Within CHGNet 0.3.0 (machine-learned potential), Sr2LaWO6 [C2/m] (-0.5% biaxial strain in the (001) plane) is found to have a volume of 15.4 Å^3/atom.

Within GGA-PBEsol, Ta2Se5 [Cmmm] is found to have a volume of 27.6 Å^3/atom.

Within r²SCAN, Sn3As2Se6 [P-3] is found to have a volume of 28.5 Å^3/atom.

Within SevenNet-l3i5 (machine-learned potential), NbW3Ni4Ge4 [Pm] (+0.75% biaxial strain in the (001) plane) is found to have a volume of 14.0 Å^3/atom.